Computed values

compound  system  method  remark  result
non-crystalline Ga-Zn oxide of metal composition Ga:Zn = 1:1  Zn atom (bonded to 4 O; to 5 O without the defect; 3.79 Å from the defect) at an O vacancy (charge +2; the missing O was bonded to 1 Ga and 2 Zn; nearest metals Zn at 1.9 Å, Ga at 2.4 Å, Zn at 2.4 Å, Ga at 2.7 Å and Zn at 2.8 Å)  DFT (r2SCAN)  such values missed their lab check; a learned potential made the glass  ⁶⁷Zn quadrupolar coupling constant C_Q 38.0 MHz; electric-field-gradient (EFG) asymmetry η 0.64
non-crystalline Ga-Zn oxide of metal composition Ga:Zn = 5:1  Zn atom (bonded to 4 O; 3.44 Å from the defect) at interstitial H (charge -1; as a hydroxyl; nearest metals Ga at 2.4 Å, Ga at 2.5 Å, Ga at 2.5 Å, Ga at 2.7 Å and Ga at 2.9 Å)  LAK on r2SCAN geometries  such values missed their lab check; a learned potential made the glass; metals trap two of the electrons; includes a lasting rearrangement of the glass  ⁶⁷Zn quadrupolar coupling constant C_Q 17.6 MHz
non-crystalline In-Zn oxide of metal composition In:Zn = 1:2  Zn atom (bonded to 3 O and 1 H; to 4 O without the defect; 1.86 Å from the defect) at an O vacancy holding one H (charge +1; as H on metal; the missing O was bonded to 4 Zn; nearest metals Zn at 1.9 Å, Zn at 1.9 Å, Zn at 2.0 Å, Zn at 2.5 Å and Zn at 3.5 Å)  DFT (r2SCAN)  such values missed their lab check; a learned potential made the glass  ⁶⁷Zn quadrupolar coupling constant C_Q -20.8 MHz; electric-field-gradient (EFG) asymmetry η 0.79
amorphous In-Zn oxide (In:Zn = 1:3)  Zn atom (bonded to 4 O; 3.42 Å from the defect) at interstitial H (charge -1; as H on metal; nearest metals Zn at 1.6 Å, In at 1.9 Å, Zn at 2.4 Å, Zn at 3.1 Å and Zn at 3.4 Å)  DFT (r2SCAN)  such values missed their lab check; a learned potential made the glass; usually not the lowest form at this charge  ⁶⁷Zn quadrupolar coupling constant C_Q -21.0 MHz; electric-field-gradient (EFG) asymmetry η 0.52
amorphous Ga-Zn oxide (Ga:Zn = 1:2)  Zn atom (bonded to 4 O; 3.40 Å from the defect) at interstitial H (charge -1; as H on metal; nearest metals Ga at 1.6 Å, Zn at 1.7 Å, Zn at 2.8 Å, Ga at 3.1 Å and Zn at 3.4 Å)  LAK on r2SCAN geometries  such values missed their lab check; a learned potential made the glass; usually not the lowest form at this charge; includes a lasting rearrangement of the glass  ⁶⁷Zn quadrupolar coupling constant C_Q -26.7 MHz
amorphous InGaZnO_x (In/Ga/Zn molar ratio 1/1/4)  Zn atom (bonded to 4 O; 3.97 Å from the defect) at an O vacancy (charge 0; the missing O was bonded to 1 In and 2 Zn; nearest metals Zn at 1.6 Å, Zn at 1.7 Å, In at 1.8 Å, Zn at 2.8 Å and In at 3.0 Å)  DFT (r2SCAN)  such values missed their lab check; a learned potential made the glass; the sign means little, as η is near 1  ⁶⁷Zn quadrupolar coupling constant C_Q -12.4 MHz; electric-field-gradient (EFG) asymmetry η 0.95
amorphous InGaZnO4 (cooled at 3 K/ps)  Zn atom (neighbours O at 2.02, 2.04, 2.14 and 2.38 Å; H at 1.65 Å; nearest metal Ga at 2.82 Å; 1.65 Å from the defect) at an O vacancy with one H 2.3 Å away (charge -1; as H on metal; the missing O was bonded to 2 In and 1 Ga; the metals nearest to the vacant site are Ga at 1.4 Å, In at 1.8 Å, In at 2.2 Å, Ga at 3.3 Å and Zn at 3.5 Å)  HSE06 on r2SCAN geometries  such values missed their lab check; a learned potential made the glass; metals trap two of the electrons, and in HSE06 such forms are almost never as stable as charge +1; the sign means little, as η is near 1  ⁶⁷Zn quadrupolar coupling constant C_Q -18.0 MHz; electric-field-gradient (EFG) asymmetry η 0.94
non-crystalline Ga-Zn oxide of metal composition Ga:Zn = 1:5  Zn atom (bonded to 4 O at 1.90 to 2.09 Å) (the lower in coupling of 2 such), quenched, defect-free, sample ID 5  HSE06 on r2SCAN geometries  such values missed their lab check; a learned potential made the glass  ⁶⁷Zn quadrupolar coupling constant C_Q -27.6 MHz
amorphous InGaZnO_x (In/Ga/Zn molar ratio 5/1/6)  Zn atom (bonded to 5 O; 3.60 Å from the defect) at an O vacancy holding two H (charge 0; as two H on metals; the missing O was bonded to 1 In and 2 Zn; nearest metals Zn at 1.9 Å, In at 2.1 Å, Zn at 2.1 Å, Zn at 2.8 Å and Zn at 3.0 Å)  DFT (r2SCAN)  such values missed their lab check; a learned potential made the glass; includes a lasting rearrangement of the glass  ⁶⁷Zn quadrupolar coupling constant C_Q 12.8 MHz; electric-field-gradient (EFG) asymmetry η 0.27
amorphous InGaZnO_x (In/Ga/Zn molar ratio 1/3/2)  Zn atom (neighbours O at 1.91, 1.93 and 2.02 Å; H at 1.82 Å; nearest metal Zn at 3.00 Å; 1.82 Å from the defect) at interstitial H (charge -1; as H on metal; nearest metals Zn at 1.8 Å, In at 2.0 Å, Zn at 2.0 Å, Ga at 3.1 Å and Zn at 3.6 Å)  DFT (r2SCAN)  such values missed their lab check; a learned potential made the glass; usually not the lowest form at this charge; includes a lasting rearrangement of the glass  ⁶⁷Zn quadrupolar coupling constant C_Q 21.9 MHz; electric-field-gradient (EFG) asymmetry η 0.66
non-crystalline In-Zn oxide of metal composition In:Zn = 2:1  Zn atom (bonded to 4 O at 1.88 to 2.06 Å), quenched, defect-free, sample ID 8  DFT (r2SCAN)  such values missed their lab check; a learned potential made the glass  ⁶⁷Zn quadrupolar coupling constant C_Q -22.9 MHz; electric-field-gradient (EFG) asymmetry η 0.71
amorphous In-Ga-Zn oxide (In:Ga:Zn = 2:1:3)  Zn atom (neighbours O at 1.92, 1.92 and 2.03 Å; H at 1.70 Å; nearest metal Ga at 2.96 Å; 1.7 Å from the defect) at an O vacancy holding one H (charge -1; as H on metal; the missing O was bonded to 2 In and 2 Zn; nearest metals Zn at 1.8 Å, Zn at 1.9 Å, In at 2.4 Å, In at 3.1 Å and Zn at 3.5 Å)  DFT (r2SCAN)  such values missed their lab check; a learned potential made the glass; the structure isn't a minimum in HSE06; it may ionize in a larger cell; metals trap two of the electrons, and in HSE06 such forms are almost never as stable as charge +1  ⁶⁷Zn quadrupolar coupling constant C_Q 22.8 MHz; electric-field-gradient (EFG) asymmetry η 0.63